DFT results

formula & symmetry & method & volume [Å³ per atom] \\
\hline
Cs$_{4}$SrMg$_{3}$F$_{12}$ & R-3m & r2SCAN & 17.6 \\